Computed values

HCHO adsorbed on Ru(0001) precovered with hexafluoroacetylacetonate at 1.3 per nm², 1.59 nm² cell, hfac: hexafluoroacetylacetonate | RPBE//rev-vdW-DF2 (remark: the same calculation in rev-vdW-DF2 missed its lab check on clean surfaces; the clean surface's cell may differ in width) | ΔE_ads relative to the clean surface (positive = weaker adsorption) 0.01 eV
COOH adsorbed on a (321) molybdenum surface already carrying 1.8 acetylacetonate groups per square nanometer, 1.67 nm² cell, acac: acetylacetonate | r2SCAN+rVV10//rev-vdW-DF2 (remark: the same calculation in rev-vdW-DF2 missed its lab check on clean surfaces; the layer has a lower arrangement that the search missed; the clean surface's cell may differ in width) | ΔE_ads relative to the clean surface (positive = weaker adsorption) -0.08 eV